Simulation summary

a single Ir adatom at a B step (with a triangular microfacet), with In in every second site of its edge, of Ir(111) was studied in transition-state theory on r²SCAN+rVV10 (remark: this method missed its lab check on barriers; the adatom is metastable, as it's lower once it enters or rearranges the surface; the added element's arrangement is assumed), where its ledge-diffusion hop rate per path along the step bottom at 25 °C equals 0.011 s⁻¹, its ledge-diffusion hop rate per path along the step bottom at 100 °C equals 8.4 s⁻¹, its ledge-diffusion hop rate per path along the step bottom at 250 °C equals 16000 s⁻¹ and its ledge-diffusion hop rate per path along the step bottom at 400 °C equals 1e+06 s⁻¹.

a single Mo adatom at a close-packed Mo(110) step with Ni occupying half of the edge sites in alternation was studied in transition-state theory on PBEsol (remark: the same calculation in r2SCAN+rVV10 missed its lab check on barriers; the adatom is metastable, as it's lower once it enters or rearranges the surface; the added element's arrangement is assumed), where its ledge-diffusion hop rate per path along the step bottom at 25 °C equals 9.0 s⁻¹, its ledge-diffusion hop rate per path along the step bottom at 100 °C equals 1900 s⁻¹, its ledge-diffusion hop rate per path along the step bottom at 250 °C equals 860000 s⁻¹ and its ledge-diffusion hop rate per path along the step bottom at 400 °C equals 2.5e+07 s⁻¹.

Within transition-state theory on PBEsol, a single Ru adatom at a close-packed step of Rh(100) (remark: the same calculation in r2SCAN+rVV10 missed its lab check on barriers; functionals disagree on its spin) is found to have a ledge-diffusion hop rate per path along the step bottom at 25 °C of 0.00072 s⁻¹, a ledge-diffusion hop rate per path along the step bottom at 100 °C of 1.1 s⁻¹, a ledge-diffusion hop rate per path along the step bottom at 250 °C of 5000 s⁻¹ and a ledge-diffusion hop rate per path along the step bottom at 400 °C of 520000 s⁻¹.

Within transition-state theory on RPBE with r²SCAN+rVV10's prefactor, a single Cu adatom at a close-packed Cu(100) step with Zn occupying half of the edge sites in alternation (remark: the same calculation in r2SCAN+rVV10 missed its lab check on barriers; the added element's arrangement is assumed) is found to have a ledge-diffusion hop rate per path along the step bottom at 25 °C of 1.2e+07 s⁻¹, a ledge-diffusion hop rate per path along the step bottom at 100 °C of 1.5e+08 s⁻¹, a ledge-diffusion hop rate per path along the step bottom at 250 °C of 2.8e+09 s⁻¹ and a ledge-diffusion hop rate per path along the step bottom at 400 °C of 1.4e+10 s⁻¹.

Within transition-state theory on r²SCAN+rVV10 with PBEsol's prefactor, a single Ru adatom at an Ti-decorated B step of Ru(0001) (triangular microfacet, Ti in every third edge site) (remark: this method missed its lab check on barriers; the adatom is metastable, as it's lower once it enters or rearranges the surface; the program warned about an electronic state; functionals disagree on its spin; the slab's magnetism may be an artefact; the added element's arrangement is assumed) is found to have a ledge-diffusion hop rate per path along the step bottom at 25 °C of 20 s⁻¹, a ledge-diffusion hop rate per path along the step bottom at 100 °C of 3100 s⁻¹, a ledge-diffusion hop rate per path along the step bottom at 250 °C of 950000 s⁻¹ and a ledge-diffusion hop rate per path along the step bottom at 400 °C of 2.3e+07 s⁻¹.

an isolated Mo adatom at the B-type step (triangular microfacet) on Pt(111) was studied in transition-state theory on r²SCAN+rVV10 with PBEsol's prefactor (remark: this method missed its lab check on barriers; the adatom is metastable, as it's lower once it enters or rearranges the surface; the slab's magnetism may be an artefact), where its ledge-diffusion hop rate per path along the step bottom at 25 °C equals 37 s⁻¹, its ledge-diffusion hop rate per path along the step bottom at 100 °C equals 5700 s⁻¹, its ledge-diffusion hop rate per path along the step bottom at 250 °C equals 1.7e+06 s⁻¹ and its ledge-diffusion hop rate per path along the step bottom at 400 °C equals 4.2e+07 s⁻¹.

an isolated cobalt adatom at a B step on Co(0001) was studied in transition-state theory on r²SCAN+rVV10 with RPBE's prefactor (remark: this method missed its lab check on barriers), where its ledge-diffusion hop rate per path along the step bottom at 25 °C equals 2.7e+07 s⁻¹, its ledge-diffusion hop rate per path along the step bottom at 100 °C equals 2.6e+08 s⁻¹, its ledge-diffusion hop rate per path along the step bottom at 250 °C equals 3.5e+09 s⁻¹ and its ledge-diffusion hop rate per path along the step bottom at 400 °C equals 1.5e+10 s⁻¹.